Calculated properties

Calculations on WCl6/SiH4 thermal ALD of WSi2 (WCl6 dosed first) on Si-terminated t-WSi2(112) (t = tetragonal) (doses: 10 Pa for 2 s then 100 Pa for 10 s, with 5 s purges) with a mean-field microkinetic model on optB88-vdW//rev-vdW-DF2 (worse than guessing on published processes) (remark: this model missed its lab check; some by-products' volatility is assumed; saturation is unsure, as dense layers rebuild the surface; a dose's limit may be the assumed depth at some temperatures) yield a lower limit of the ALD temperature window (scanned from 50 to 400 °C) of 375 °C and a highest temperature of the ALD window, scanned from 50 to 400 °C of 400 °C. Calculations on three-step thermal Ir ALD on Ir(111) (Ir(Me-amd)(CO)2 → O2 → NH3) (doses: 10 Pa for 2 s then 100 Pa for 10 s then 100 Pa for 10 s, with 5 s purges, Me-amd: N,N'-dimethylacetamidinate) with a mean-field microkinetic model on optB88-vdW//rev-vdW-DF2 (worse than guessing on published processes) (remark: this model missed its lab check; the model has no sink for the precursor's carbon, so any that stays limits growth; near this end, growth that counts as self-limited may still rise with the dose) yield a lower limit of the ALD temperature window (scanned from 50 to 400 °C) of 250 °C. Calculations on a thermal ALD recipe for Ru on Ru(0001) (pulse order: (EtC6H5)Ru(1,3-chd), O2) (doses: 10 Pa for 2 s then 100 Pa for 10 s, with 5 s purges, PhEt: ethylbenzene, chd: 1,3-cyclohexadiene) with a mean-field microkinetic model on optB88-vdW//rev-vdW-DF2 (worse than guessing on published processes) (remark: this model missed its lab check; the model has no sink for the precursor's carbon, so any that stays limits growth) yield a lower limit of the ALD temperature window (scanned from 50 to 400 °C) of 350 °C. With a mean-field microkinetic model on optB88-vdW//rev-vdW-DF2 (worse than guessing on published processes), we obtain for thermal (plasma-free) ALD of Mo on Mo(110), MoOCl3 + H2 chemistry (doses: 10 Pa for 2 s then 100 Pa for 10 s, with 5 s purges) (remark: this model missed its lab check; saturation is unsure, as dense layers rebuild the surface; near this end, the outcome rests on a by-product's vapour pressure, which is very unsure; near this end, growth that counts as self-limited may still rise with the dose) a lower limit of the ALD temperature window (scanned from 50 to 400 °C) of 400 °C.